Calculated properties

Q: What does DFT (r2SCAN) give for In6Pd (space group P4/mmm)?
A: The crystal density is 7.710 g cm⁻³, the mean nearest-neighbor separation is 2.913 Å, the a is 4.533 Å, the cell parameter along the c axis is 8.337 Å and the average of the 8 shortest interatomic distances from the Pd site is 2.796 Å.

Q: What does DFT (r2SCAN) give for Ge2Rh (space group Fm-3m)?
A: The crystal density is 8.082 g cm⁻³, the mean nearest-neighbor separation is 2.549 Å, the a is 5.886 Å and the average of the 4 shortest interatomic distances from the Ge site is 2.549 Å.

Q: What does DFT (PBEsol) give for GeNb7 (space group Pm-3)?
A: The crystal density is 8.691 g cm⁻³, the mean nearest-neighbor separation is 2.637 Å, the a is 5.169 Å and the average distance from the Nb site to the atoms in its nearest-neighbour shell is 2.989 Å.

Q: What does DFT (r2SCAN) give for AsCuGeTe (space group R3m)?
A: The crystal density is 5.728 g cm⁻³, the mean nearest-neighbor separation is 2.438 Å, the a is 4.112 Å, the cell parameter along the c axis is 20.12 Å and the average of the 4 shortest interatomic distances from the Te site is 2.528 Å.

Task: estimate the DFT (PBEsol) result for Au2Ag (space group I4/mmm).
Answer: crystal density 16.36 g cm⁻³, mean nearest-neighbor separation 2.812 Å, a 3.383 Å, cell parameter along the c axis 8.903 Å and average of the 10 shortest interatomic distances from the Ag site 2.844 Å

Task: estimate the DFT (r2SCAN) result for BeZn2PbTe4 (space group P-42m).
Answer: crystal density 5.696 g cm⁻³, mean nearest-neighbor separation 2.627 Å, a 6.407 Å, cell parameter along the c axis 6.088 Å and average of the 4 shortest interatomic distances from the Pb site 3.033 Å

Task: estimate the DFT (r2SCAN) result for Cd2STe (space group P3m1).
Answer: crystal density 5.308 g cm⁻³, mean nearest-neighbor separation 2.643 Å, a 4.399 Å, cell parameter along the c axis 14.35 Å and average of the 4 shortest interatomic distances from the Cd site 2.699 Å

Task: estimate the r2SCAN+D3(BJ) result for BrCu2I5Te (space group P1).
Answer: crystal density 5.237 g cm⁻³, mean nearest-neighbor separation 2.502 Å, a 7.169 Å, lattice parameter b 7.213 Å, cell parameter along the c axis 7.948 Å and average distance between each Br atom and its closest neighbour 2.347 Å

Q: What does DFT (r2SCAN) give for Al2NbTi2W (space group I4mm)?
A: The crystal density is 7.253 g cm⁻³, the mean nearest-neighbor separation is 2.761 Å, the a is 4.659 Å, the cell parameter along the c axis is 17.99 Å, the average distance between Ti and its 8 nearest neighbours is 2.768 Å and the average distance between Nb and its 8 nearest neighbours is 2.776 Å.

Q: What does DFT (r2SCAN) give for luzonite-type In0.25Ga0.75N (+2% uniaxial strain along [110])?
A: The crystal density is 6.300 g cm⁻³, the mean nearest-neighbor separation is 1.990 Å, the shortest center-to-vertex distance in the Ga coordination polyhedron is 1.970 Å, the maximum first-shell bond length around gallium is 1.983 Å and the strain averaged over the two transverse directions is -0.567 %.

Q: What does DFT (PBEsol) give for C3Ge2Sn5 (space group I-4m2)?
A: The crystal density is 6.326 g cm⁻³, the mean nearest-neighbor separation is 2.338 Å, the a is 3.846 Å, the cell parameter along the c axis is 27.49 Å and the average distance from the Sn site to the atoms in its nearest-neighbour shell is 2.323 Å.

Task: estimate the DFT (r2SCAN) result for AgMoNi2 (space group I4/mmm).
Answer: crystal density 10.11 g cm⁻³, mean nearest-neighbor separation 2.578 Å, a 4.209 Å, cell parameter along the c axis 5.956 Å and average of the 12 shortest interatomic distances from the Ag site 2.711 Å

Q: What does DFT (r2SCAN) give for HfN2Ni (space group I41/amd) (remark: not the ground state; doubtful)?
A: The crystal density is 10.67 g cm⁻³, the mean nearest-neighbor separation is 2.106 Å, the a is 4.413 Å, the cell parameter along the c axis is 8.478 Å and the average of the 6 shortest interatomic distances from the Ni site is 2.169 Å.

Task: estimate the DFT (r2SCAN) result for Zn3CdTe4 (space group P-43m).
Answer: crystal density 5.635 g cm⁻³, mean nearest-neighbor separation 2.680 Å, a 6.226 Å, average distance between Cd and its 4 nearest neighbours 2.800 Å and average distance between Zn and its 4 nearest neighbours 2.663 Å

Q: What does hybrid DFT (HSE06) give for Al2Ga2S5Se (space group C2)?
A: The crystal density is 3.959 g cm⁻³, the mean nearest-neighbor separation is 2.389 Å, the a is 10.70 Å, the lattice parameter b is 6.117 Å, the cell parameter along the c axis is 6.670 Å and the ∠(a, c) of the conventional cell is 123.7 deg.

Task: estimate the DFT (r2SCAN) result for TaTiGe2Si2 (space group C2).
Answer: crystal density 7.916 g cm⁻³, mean nearest-neighbor separation 2.575 Å, a 4.893 Å, lattice parameter b 8.485 Å, cell parameter along the c axis 4.981 Å and ∠(a, c) of the conventional cell 119.2 deg